With r2SCAN+rVV10, we obtain for the (0 1 0) indium sesquiselenide surface [Cc, No. 9] (terminated by In over Se) a shift of the outer In atoms toward the vacuum, relative to the slab midplane of -1.63 Å.